{"formula": "3C-silicon carbide", "sg": "F-43m", "case": "boron replacing carbon next to a carbon monovacancy, 3C polytype, charge 0, spin 1/2, about Cs symmetry, nucleus: Si with 3 C at 1.86 to 1.91 Å, 3.19 Å from the atom with the most spin, mean of 2 alike", "xc": "HSE06", "remark": "the isotropic part lacks core polarization", "isotropic ²⁹Si hyperfine parameter A_iso [MHz]": -112, "²⁹Si anisotropic HFCC A_aniso (A∥ = A_iso + 2A_aniso) [MHz]": -16.1}
{"formula": "amorphous In-Ga oxide (In:Ga = 1:1)", "case": "In atom (bonded to 5 O; 3.56 Å from the defect) at interstitial H (charge +1; as a hydroxyl; nearest metals In at 2.6 Å, In at 2.6 Å, In at 3.0 Å, In at 3.4 Å and In at 3.4 Å)", "xc": "HSE06 on r²SCAN geometries", "remark": "such values missed their lab check, which had only other elements; a learned potential made the glass", "C_Q(¹¹⁵In) [MHz]": 199}